First-principles data

When the (010) surface of Ga3PAs2 in Imm2 (17.8 Å film) is calculated with PBE+D3, the surface energy γ is 0.77 J m⁻². When the chalcopyrite CuInSe2(110) surface in No. 122 (4.1 Å film) is calculated with PET-MAD-S 1.6 (machine-learned potential), the surface energy γ is 0.37 J m⁻². We ran r2SCAN on the AgAu(101) surface in No. 123 (9.4 Å film) (remark: doubtful: it includes the strain energy of another functional's geometry) and found that its surface energy γ is 0.88 J m⁻². We ran LDA on the B6P(10-11) surface in No. 166 (9.5 Å film) and found that its surface energy γ is 3.68 J m⁻².